Simulation summary

a-InGaZnO (In:Ga:Zn = 4:2:3), In atom (with a share of the trapped electrons; neighbours O at 2.13, 2.15, 2.16 and 2.37 Å; nearest metal Zn at 2.78 Å; 2.76 Å from the defect) at an O vacancy holding one H (charge -1; as H on metal; the missing O was bonded to 2 In and 2 Zn; nearest metals In at 2.1 Å, Zn at 2.2 Å, Zn at 2.3 Å, In at 2.4 Å and In at 2.8 Å)
functional: HSE06 ΔSCF on r2SCAN geometries
remark: not checked against measurements; a learned potential made the glass; it may ionize in a larger cell; metals trap two of the electrons, and in HSE06 such forms are almost never as stable as charge +1; without the cell's charged background, about 0.2 eV higher per unit of positive charge
In 3d chemical shift in binding energy, referenced to the average of all In sites in the defect-free film: -1.13 eV